Relaxed structures from a DFT study of Hf(NEtMe)4 adsorbed on bare TiN(111), ending in Ti

They can include metastable forms and reference structures, such as a clean host or a free molecule. Learned potentials proposed many of the starting structures, and made any amorphous part.

A slab (C12H32HfN61O19Ti76), relaxed in vdW-DF2 with the first 76 atoms held:
201
Lattice="13.3432 0 0 -6.6716 11.5556 0 0 0 32.7936" pbc="T T F"
O 1.756 0.203 5.124
O 7.023 0.811 5.124
O 12.289 1.419 5.124
O 4.214 2.027 5.124
O 9.48 2.636 5.124
O 1.405 3.243 5.124
O 6.671 3.852 5.124
O -1.405 4.46 5.124
O 3.862 5.069 5.124
O 9.13 5.676 5.124
O 1.054 6.285 5.124
O 6.321 6.893 5.124
O -1.756 7.5 5.124
O 3.511 8.109 5.124
O -4.564 8.717 5.124
O 0.702 9.326 5.124
O 5.97 9.933 5.124
O -2.107 10.542 5.124
O 3.16 11.15 5.124
Ti 3.511 0.406 6.098
Ti 8.778 1.014 6.098
Ti 0.702 1.622 6.098
Ti 5.97 2.23 6.098
Ti 11.236 2.838 6.098
Ti 3.16 3.446 6.098
Ti 8.427 4.055 6.098
Ti 0.351 4.663 6.098
Ti 5.618 5.271 6.098
Ti -2.457 5.879 6.098
Ti 2.809 6.487 6.098
Ti 8.076 7.096 6.098
Ti 0 7.703 6.098
Ti 5.267 8.312 6.098
Ti -2.809 8.92 6.098
Ti 2.458 9.529 6.098
Ti -5.618 10.136 6.098
Ti -0.352 10.745 6.098
Ti 4.916 11.353 6.098
N 0 0 7.348
N 5.268 0.609 7.348
N 10.534 1.216 7.348
N 2.458 1.824 7.348
N 7.725 2.433 7.348
N -0.352 3.041 7.348
N 4.916 3.649 7.348
N 10.183 4.257 7.348
N 2.107 4.866 7.348
N 7.373 5.473 7.348
N -0.702 6.082 7.348
N 4.564 6.69 7.348
N -3.511 7.299 7.348
N 1.756 7.906 7.348
N 7.023 8.515 7.348
N -1.054 9.123 7.348
N 4.214 9.73 7.348
N -3.862 10.339 7.348
N 1.405 10.947 7.348
Ti 1.756 0.203 8.597
Ti 7.023 0.811 8.597
Ti 12.289 1.419 8.597
Ti 4.214 2.027 8.597
Ti 9.48 2.636 8.597
Ti 1.405 3.243 8.597
Ti 6.671 3.852 8.597
Ti -1.405 4.46 8.597
Ti 3.862 5.069 8.597
Ti 9.13 5.676 8.597
Ti 1.054 6.285 8.597
Ti 6.321 6.893 8.597
Ti -1.756 7.5 8.597
Ti 3.511 8.109 8.597
Ti -4.564 8.717 8.597
Ti 0.702 9.326 8.597
Ti 5.97 9.933 8.597
Ti -2.107 10.542 8.597
Ti 3.16 11.15 8.597
N 3.513 0.401 9.859
N 8.78 1.015 9.86
N 0.7 1.634 9.867
N 5.96 2.223 9.86
N 11.237 2.845 9.863
N 3.156 3.449 9.866
N 8.42 4.051 9.859
N 0.346 4.664 9.867
N 5.613 5.269 9.859
N -2.456 5.88 9.869
N 2.808 6.485 9.861
N 8.079 7.091 9.863
N 0.005 7.702 9.863
N 5.268 8.315 9.855
N -2.803 8.915 9.864
N 2.461 9.537 9.859
N -5.614 10.136 9.855
N -0.345 10.739 9.864
N 4.916 11.359 9.861
Ti 0.005 0.003 11.118
Ti 5.262 0.589 11.125
Ti 10.533 1.224 11.135
Ti 2.474 1.818 11.112
Ti 7.698 2.42 11.123
Ti -0.367 3.06 11.147
Ti 4.915 3.633 11.129
Ti 10.157 4.278 11.1
Ti 2.099 4.86 11.136
Ti 7.369 5.465 11.126
Ti -0.716 6.097 11.142
Ti 4.562 6.705 11.121
Ti -3.503 7.29 11.139
Ti 1.776 7.932 11.116
Ti 7.022 8.517 11.12
Ti -1.042 9.106 11.143
Ti 4.225 9.732 11.12
Ti -3.855 10.336 11.136
Ti 1.414 10.964 11.146
N 9.475 2.648 12.326
N 3.852 5.073 12.31
N 1.06 6.281 12.337
N 1.766 0.183 12.37
N 7.018 0.812 12.397
N 12.288 1.414 12.373
N 4.21 2.036 12.395
N 1.402 3.246 12.383
N 6.649 3.846 12.391
N -1.403 4.465 12.37
N 9.106 5.673 12.412
N 6.304 6.887 12.385
N 3.51 8.11 12.392
N -4.562 8.709 12.4
N 0.714 9.326 12.396
N 5.972 9.931 12.385
N -2.086 10.522 12.392
N 3.169 11.159 12.397
N -1.736 7.517 12.455
Ti 3.5 0.431 13.504
Ti 0.716 1.62 13.488
Ti 5.975 2.225 13.501
Ti 8.428 3.99 13.504
Ti 5.538 5.257 13.517
Ti -2.454 5.842 13.535
Ti 8.014 7.094 13.49
Ti 0.094 7.63 13.533
Ti 5.255 8.323 13.514
Ti -2.807 8.952 13.513
Ti 2.474 9.529 13.505
Ti -5.631 10.133 13.508
Ti -0.326 10.755 13.507
Ti 4.924 11.363 13.496
Ti 8.835 1.091 13.608
Ti 11.262 2.807 13.628
Ti 3.103 3.502 13.626
Ti 2.812 6.464 13.56
Ti 0.397 4.688 13.747
H 2.498 1.767 14.434
H -0.371 2.973 14.43
H 10.232 4.319 14.458
H 3.98 5.203 14.69
C 9.891 1.97 15.175
C 1.023 6.281 15.392
H 9.261 1.149 15.617
H -3.093 8.488 15.734
C 1.613 3.973 15.78
N 0.532 4.945 15.838
H 2.031 6.458 15.813
H 0.401 7.087 15.816
H -1.405 7.932 15.83
N -2.844 6.384 15.904
H 8.407 6.928 15.882
N 10.777 2.566 16.09
H 2.555 4.447 16.063
Hf -1.619 4.593 16.238
H 8.725 5.201 16.162
C -2.401 7.769 16.242
H 0.643 2.037 16.27
C 9.092 6.206 16.374
H 11.812 0.753 16.55
C 1.4 2.729 16.65
H 2.331 2.166 16.721
C 11.331 1.577 17.096
H 8.984 6.386 17.449
H 9.529 0.406 17.548
H 12.105 2.084 17.674
H 1.103 3.016 17.665
C -2.376 8.189 17.728
H -1.966 9.2 17.792
C 10.269 1.022 18.062
H -3.372 8.206 18.171
N -1.315 4.781 18.308
H -1.742 7.518 18.309
H 0.665 5.445 18.407
H 9.952 4.357 18.53
H 9.748 1.831 18.579
H 10.759 0.394 18.809
C -2.521 4.606 19.148
C -0.157 5.248 19.098
H -0.402 6.208 19.584
H -2.761 5.524 19.705
H 0.544 3.284 19.771
H 10.932 3.792 19.876
C 0.325 4.269 20.193
H 1.238 4.652 20.655
H -0.418 4.142 20.983

A slab (N57O19Ti76, net moment 10.8 μB), relaxed in vdW-DF2 with the first 76 atoms held:
152
Lattice="13.3432 0 0 -6.6716 11.5556 0 0 0 32.7936" pbc="T T F"
O 1.756 0.203 5.124
O 7.023 0.811 5.124
O 12.289 1.419 5.124
O 4.214 2.027 5.124
O 9.48 2.636 5.124
O 1.405 3.243 5.124
O 6.671 3.852 5.124
O -1.405 4.46 5.124
O 3.862 5.069 5.124
O 9.13 5.676 5.124
O 1.054 6.285 5.124
O 6.321 6.893 5.124
O -1.756 7.5 5.124
O 3.511 8.109 5.124
O -4.564 8.717 5.124
O 0.702 9.326 5.124
O 5.97 9.933 5.124
O -2.107 10.542 5.124
O 3.16 11.15 5.124
Ti 3.511 0.406 6.098
Ti 8.778 1.014 6.098
Ti 0.702 1.622 6.098
Ti 5.97 2.23 6.098
Ti 11.236 2.838 6.098
Ti 3.16 3.446 6.098
Ti 8.427 4.055 6.098
Ti 0.351 4.663 6.098
Ti 5.618 5.271 6.098
Ti -2.457 5.879 6.098
Ti 2.809 6.487 6.098
Ti 8.076 7.096 6.098
Ti 0 7.703 6.098
Ti 5.267 8.312 6.098
Ti -2.809 8.92 6.098
Ti 2.458 9.529 6.098
Ti -5.618 10.136 6.098
Ti -0.352 10.745 6.098
Ti 4.916 11.353 6.098
N 0 0 7.348
N 5.268 0.609 7.348
N 10.534 1.216 7.348
N 2.458 1.824 7.348
N 7.725 2.433 7.348
N -0.352 3.041 7.348
N 4.916 3.649 7.348
N 10.183 4.257 7.348
N 2.107 4.866 7.348
N 7.373 5.473 7.348
N -0.702 6.082 7.348
N 4.564 6.69 7.348
N -3.511 7.299 7.348
N 1.756 7.906 7.348
N 7.023 8.515 7.348
N -1.054 9.123 7.348
N 4.214 9.73 7.348
N -3.862 10.339 7.348
N 1.405 10.947 7.348
Ti 1.756 0.203 8.597
Ti 7.023 0.811 8.597
Ti 12.289 1.419 8.597
Ti 4.214 2.027 8.597
Ti 9.48 2.636 8.597
Ti 1.405 3.243 8.597
Ti 6.671 3.852 8.597
Ti -1.405 4.46 8.597
Ti 3.862 5.069 8.597
Ti 9.13 5.676 8.597
Ti 1.054 6.285 8.597
Ti 6.321 6.893 8.597
Ti -1.756 7.5 8.597
Ti 3.511 8.109 8.597
Ti -4.564 8.717 8.597
Ti 0.702 9.326 8.597
Ti 5.97 9.933 8.597
Ti -2.107 10.542 8.597
Ti 3.16 11.15 8.597
N 3.511 0.406 9.861
N 8.779 1.015 9.863
N 0.701 1.622 9.861
N 5.97 2.231 9.861
N 11.236 2.839 9.863
N 3.16 3.447 9.86
N 8.427 4.055 9.862
N 0.35 4.663 9.861
N 5.618 5.272 9.86
N -2.458 5.879 9.861
N 2.809 6.488 9.86
N 8.076 7.096 9.861
N 0 7.704 9.861
N 5.267 8.313 9.861
N -2.809 8.921 9.86
N 2.458 9.53 9.861
N -5.619 10.137 9.861
N -0.351 10.746 9.861
N 4.915 11.354 9.863
Ti -0.002 0.002 11.131
Ti 5.268 0.609 11.13
Ti 10.534 1.218 11.135
Ti 2.456 1.826 11.129
Ti 7.726 2.434 11.131
Ti -0.353 3.042 11.131
Ti 4.916 3.651 11.13
Ti 10.183 4.258 11.131
Ti 2.106 4.866 11.129
Ti 7.375 5.475 11.13
Ti -0.704 6.082 11.13
Ti 4.564 6.692 11.129
Ti -3.512 7.299 11.129
Ti 1.756 7.909 11.13
Ti 7.022 8.517 11.131
Ti -1.054 9.124 11.129
Ti 4.213 9.735 11.132
Ti -3.863 10.341 11.13
Ti 1.406 10.951 11.131
N 1.755 0.204 12.39
N 7.022 0.812 12.392
N 12.288 1.42 12.394
N 4.213 2.028 12.39
N 9.481 2.636 12.394
N 1.404 3.244 12.39
N 6.671 3.853 12.39
N -1.405 4.461 12.392
N 3.862 5.069 12.39
N 9.129 5.677 12.39
N 1.053 6.285 12.389
N 6.32 6.895 12.391
N -1.756 7.502 12.389
N 3.511 8.111 12.391
N -4.566 8.719 12.39
N 0.702 9.327 12.39
N 5.968 9.935 12.393
N -2.107 10.543 12.39
N 3.16 11.152 12.395
Ti 3.512 0.406 13.523
Ti 8.778 1.014 13.528
Ti 0.704 1.622 13.523
Ti 5.969 2.23 13.523
Ti 11.238 2.839 13.528
Ti 3.161 3.446 13.522
Ti 8.428 4.055 13.523
Ti 0.352 4.663 13.523
Ti 5.619 5.27 13.523
Ti -2.458 5.88 13.523
Ti 2.809 6.486 13.522
Ti 8.077 7.095 13.523
Ti 0 7.703 13.523
Ti 5.267 8.311 13.524
Ti -2.809 8.919 13.522
Ti 2.457 9.527 13.523
Ti -5.617 10.137 13.524
Ti -0.351 10.743 13.523
Ti 4.916 11.353 13.528
